DFT (LDA) run on In3Zn2 in P4/mbm, tetragonal, (100) face, 14.4 Å thick film finished: work function φ = 4.10 eV
hybrid DFT (HSE06) run on HfN2Nb in P-6m2, hexagonal, neutral C interstitial, 48-atom supercell finished: density of states within about 0.4 eV of the Fermi energy = 0.221 states/eV per atom
DFT (r2SCAN) run on LaNb2Al4 in I4/mmm, (100) surface, 7.0 Å film finished: density of states within about 0.2 eV of the Fermi energy = 0.694 states/eV per atom
DFT (LDA) run on AlInTe3 in P21/c, monoclinic, (100) face, 12.4 Å thick film (remark: doubtful: it includes the strain energy of another functional's geometry) finished: surface energy per unit area = 0.22 J/m²
DFT (LDA) run on ordered In0.75Ga0.25Se0.75S0.25 in Pm, monoclinic, freestanding sheet, 1 ML finished: average electron effective mass = 0.17 mₑ
r²SCAN+SOC run on ordered Ga0.2Al0.8P0.2Sb0.8 in Imm2, orthorhombic (remark: doubtful: it includes the strain energy of another functional's geometry) finished: formation energy from the elements = -0.30 eV per atom
TM run on Cs2HgK2Sb2 in R-3m, rhombohedral finished: average electron effective mass = 0.27 mₑ
HISS run on CrRh in P4/mmm, tetragonal, (110) face, 9.2 Å thick film finished: density of states within about 0.2 eV of the Fermi energy = 0.417 states/eV per atom, degree of spin polarisation around EF = 61.86 %, largest on-site spin moment = 4.017 μ_B
HISS run on Ag2F6Ir in P-31m, trigonal, Hg-on-Ag substitution, 1 of 6 replaced finished: cell spin magnetic moment = 2 μ_B, largest on-site spin moment = 0.431 μ_B
evGW0@r²SCAN run on Al2Br4I2Sn in P1, triclinic (remark: doubtful: the step to a band edge, which was taken from another method's bands, may not hold here) finished: calculated bandgap energy = 4.10 eV
DFT (r2SCAN) run on As3GeTe4Y8 in R-3m, rhombohedral finished: density of states within about 0.4 eV of the Fermi energy = 0.326 states/eV per atom
DFT (r2SCAN) run on Na3Cu2SbO6 in C2/m (remark: not the ground state) finished: calculated largest gap near EF = 1.110 eV, calculated HOMO-LUMO gap = 1.110 eV
hybrid DFT (HSE06) run on Al12Mo in Im-3, cubic, Nb-on-Mo substitution, 1 of 4 replaced (remark: doubtful) finished: density of states within about 0.4 eV of the Fermi energy = 0.289 states/eV per atom
hybrid DFT (HSE06) run on Co4Ga3Zn in P4/mmm, tetragonal, (110) face, 8.0 Å thick film finished: density of states within about 0.2 eV of the Fermi energy = 0.218 states/eV per atom, degree of spin polarisation around EF = 10.33 %, largest on-site spin moment = 1.753 μ_B
DFT (r2SCAN) run on InN6Sc2Y3 in P2/m, monoclinic, C-on-N substitution (next to 2 Sc and 4 Y), 1 of 12 replaced (remark: doubtful: the k-mesh, or the interpolation on it, may be too coarse) finished: average bond length at the dopant site (6 nearest neighbors) = 2.399 Å
DD-r²SCANH run on CsF6KSe in P312, trigonal, neutral Li interstitial, 27-atom supercell (remark: doubtful: a hybrid seldom loses a moment, so this one has probably kept a false state from its start) finished: calculated largest gap near EF = 5.014 eV, calculated HOMO-LUMO gap = 0.000 eV, cell spin magnetic moment = 0.000 μ_B, largest on-site spin moment = 0.000 μ_B